## corundum (Al2O3), manganese interstitial defect
DD-RSH-CAM results
remark: a lower state may be missing; a charge may not be stable; the carriers may be the host's own; a further charge may be stable; this method missed its lab check
highest stable charge state: 5 e

## unsupported (001) thin film of brookite-phase TiO2 with 6 cation layers, indexing cell 9.2 Å × 5.4 Å × 5.1 Å, HF uptake of 2 per 50 Å² per side
one-shot HSE06 on r2SCAN+rVV10 orbitals and geometries results
remark: not checked against measurements; sensitive to the arrangement of H; the k-mesh can miss a band edge
mean ionization potential (IP) of the top and bottom surfaces: 8.67 eV

## gas-phase dissociative ionization e⁻ + MoCp(CO)2 → Mo(CO)2⁺ + Cp + 2 e⁻
PBE0-D3(BJ)//ωB97X-D3(BJ) results
remark: not checked against measurements
thermochemical threshold at 0 K: 11.39 eV

## aqueous-phase rupture of the Si–O linkage by H2O, facilitated by H3PO4, in tin silicate modeled as the cluster Si(OH)3-OSn(OH)3, 3 additional explicit water molecules, 1 M etchant, associative mechanism
PBE0-D3(BJ)/SMD//B3LYP-D4 results
remark: this method missed its lab check; the change with temperature is unreliable; the metal has fewer neighbors than in many solids, so may react far more easily than its film; the metal may hold too few waters; forms with a further bridge, which can be much lower, were left out
log10 k (Eyring, per bond, k in s⁻¹, 80 °C, 1 M etchant): 2.9
log10 k (Eyring, per bond, k in s⁻¹, 160 °C, 1 M etchant): 4.6